With r2SCAN, we obtain for HfNbCN (P4/mmm) a total magnetic moment per atom of 0.0 Bohr magnetons per atom.
With r2SCAN+rVV10, we obtain for half-Heusler NiMgSb a total magnetic moment per atom of 0.0 Bohr magnetons per atom.
Calculations on WC-type ZrS (P-6m2) with r2SCAN+rVV10 yield a total magnetic moment per atom of 0.0 Bohr magnetons per atom.
Calculations on BiTeI (F-43m) with r2SCAN+rVV10 yield a total magnetic moment per atom of 0.0 Bohr magnetons per atom.
With r2SCAN+rVV10, we obtain for TaNbSe4S2 (Pm) a total magnetic moment per atom of 0.0 Bohr magnetons per atom.
With r2SCAN+rVV10, we obtain for CuAg4I4Br (I-4) a total magnetic moment per atom of 0.0 Bohr magnetons per atom.
Calculations on WHfNa2O6 (R-3) with HSE06 yield a total magnetic moment per atom of 0.0 Bohr magnetons per atom.
Calculations on Pt2GeSiSe2 (R3) with r2SCAN+rVV10 yield a total magnetic moment per atom of 0.0 Bohr magnetons per atom.
Calculations on NbPb2S2 (R3m) with r2SCAN+rVV10 yield a total magnetic moment per atom of 0.0 Bohr magnetons per atom.
Calculations on PbPd6MgB (F-43m) with r2SCAN yield a total magnetic moment per atom of 0.0 Bohr magnetons per atom.
Calculations on Ba2ZrTiS6 (P21/c) with r2SCAN+rVV10 yield a total magnetic moment per atom of 0.0 Bohr magnetons per atom.
Calculations on BeCN2 (Pc) with r2SCAN+rVV10 yield a total magnetic moment per atom of 0.0 Bohr magnetons per atom.
With r2SCAN+rVV10, we obtain for ScHgCl4 (P-1) a total magnetic moment per atom of 0.0 Bohr magnetons per atom.
Calculations on MoNaNF4 (Cc) with r2SCAN yield a total magnetic moment per atom of 0.0 Bohr magnetons per atom.
With r2SCAN, we obtain for CaAgAs (Pnma) a total magnetic moment per atom of 0.0 Bohr magnetons per atom.
Calculations on BaN2 (I4/mmm) with r2SCAN+rVV10 yield a total magnetic moment per atom of 0.0 Bohr magnetons per atom.
Calculations on AlLaH2 (Cmcm) with r2SCAN yield a total magnetic moment per atom of 0.0 Bohr magnetons per atom.
Calculations on Na2C2 (I41/acd) with r2SCAN yield a total magnetic moment per atom of 0.0 Bohr magnetons per atom.
Calculations on InCuCl4 (I-4) with rev-vdW-DF2 yield a total magnetic moment per atom of 0.0 Bohr magnetons per atom.
Calculations on La2O8I2 (Pc) with r2SCAN+rVV10 yield a total magnetic moment per atom of 0.0 Bohr magnetons per atom.
Calculations on Al3CoLi4O8 (R-3m) with r2SCAN yield a total magnetic moment per atom of 0.0 Bohr magnetons per atom.
With r2SCAN, we obtain for CaRh3B2 (P6/mmm) a total magnetic moment per atom of 0.0 Bohr magnetons per atom.
With LDA, we obtain for La (R-3m) a total magnetic moment per atom of 0.0 Bohr magnetons per atom.
Calculations on MgPtI6 (R-3) with optB86b-vdW yield a total magnetic moment per atom of 0.0 Bohr magnetons per atom.
Calculations on InSbS2 (Pc) with r2SCAN yield a total magnetic moment per atom of 0.0 Bohr magnetons per atom.
With r2SCAN, we obtain for SnInPd (Pnma) a total magnetic moment per atom of 0.0 Bohr magnetons per atom.
Calculations on PbBaS2 (R-3m) with r2SCAN+rVV10 yield a total magnetic moment per atom of 0.0 Bohr magnetons per atom.
With r2SCAN, we obtain for OsTc2Ta2Zr (P4mm) a total magnetic moment per atom of 0.0 Bohr magnetons per atom.
With PBEsol, we obtain for CaYbRhH6 (F-43m) a total magnetic moment per atom of 0.0 Bohr magnetons per atom.
Calculations on CaPd3PbS2 (R-3m) with r2SCAN yield a total magnetic moment per atom of 0.0 Bohr magnetons per atom.
With HSE06, we obtain for Ti2LuLiO6 (R3) a total magnetic moment per atom of 0.0 Bohr magnetons per atom.
Calculations on SiOS (I212121) with r2SCAN yield a total magnetic moment per atom of 0.0 Bohr magnetons per atom.